compound & system & functional & remark & IR band intensity per simulation cell (sum over both field directions parallel to the surface) [km/mol] \\
\hline
α-cristobalite SiO2(101) with 4.9 single silanols per nm² & band of the antisymmetric C-H stretch of CH2 bonded to C and Si (mixed with the antisymmetric C-H stretch of CH2 bonded to two C; one mode per cell) at the reacting site after the step O-H* + Si(nPr)(OMe)3 → O-Si(nPr)(OMe)2* + MeOH, 1.6 nm² cell & DFT-PBEsol & not checked against measurements; the product may have lower forms; rough, from few k-points & 12 \\
(001) face of silicon (2×1 structure, rest of the surface covered with H) & band of the symmetric N-H stretch of NH2 bonded to Ge (one mode per cell) at the reacting site after the step NH3(g) → NH2* + H* (at the two atoms of one dimer (bare Ge and bare Ge)), A$_{cell}$ = 2.4 nm² & DFT-PBEsol & not checked against measurements; the product may have lower forms; rough, from few k-points & 0.9 \\
β-Si$_3$N$_4$(0001) surface terminated with 6.0 NH$_2$ and 6.0 NH per nm² & band of the symmetric N-H stretch of NH2 bonded to Hf and Si (one mode per cell) at the reacting site after the step N-H* + Hf(NEtMe)4 → N-Hf(NEtMe)3* + HNEtMe, A$_{cell}$ = 1.5 nm² & DFT-PBEsol & not checked against measurements; the product may have lower forms; rough, from few k-points & 21 \\
Ge(100)-(2×1) with the dangling bond of each dimer atom saturated by H & band of the rock of CH2 bonded to C and N (mixed with the rock of CH3 bonded to C; the lower in wavenumber of 2 such; 2 modes per cell) at the reacting site after the step Ge-H* + Hf(NEtMe)4 → Ge-Hf(NEtMe)3* + HNEtMe, A$_{cell}$ = 1.3 nm² & DFT-PBEsol & not checked against measurements; the product may have lower forms; rough, from few k-points & 2.0 \\